First-principles data

compound  case  functional  remark  result
gas-phase oxidative addition Ru(Me-amd)2(CO) + CH4 → RuH(Me-amd)2(CH3)(CO)  Me-amd: N,N'-dimethylacetamidinate  r2SCAN-D4//ωB97X-D3(BJ)  the same calculation in ωB97M-V missed its lab check on activation energies; one step's saddle wasn't found in DFT  relative enthalpy ΔH of the singlet TS in step 2 of 2 at 298 K (separated reactants as zero) 89.0 kJ/mol
gas-phase insertion Ru(CH3)Cp(CO)2 + SiF2 → Ru(SiF2CH3)Cp(CO)2  -  PW6B95-D3(BJ)//ωB97X-D3(BJ)  the same calculation in ωB97M-V missed its lab check on activation energies; one step's saddle wasn't found in DFT  relative enthalpy ΔH of the singlet TS in step 1 of 2 at 298 K (separated reactants as zero) 67.7 kJ/mol
gas-phase oxidative addition Ir(Me-amd)(CO) + H2 → IrH2(Me-amd)(CO)  Me-amd: N,N'-dimethylacetamidinate  ωB97M-V//ωB97X-D3(BJ)  this method missed its lab check on activation energies; a lower saddle may exist  relative enthalpy ΔH of the singlet TS in step 2 of 2 at 298 K (separated reactants as zero) -121.0 kJ/mol
the gas-phase reaction Hf(CH3O)(MeCp)2(CH3) + cyclo[OSiH2OSiH2OSiH2] → Hf(OSiH2OSiH2OSiH2CH3)(CH3O)(MeCp)2  second reactant: a molecular model of a siloxane ring of three Si; surface modeled: silica  PW6B95-D3(BJ)//ωB97X-D3(BJ)  not checked against measurements; part of the path wasn't followed, so the barrier may be higher  relative enthalpy ΔH of the singlet TS at 298 K (separated reactants as zero) 67.7 kJ/mol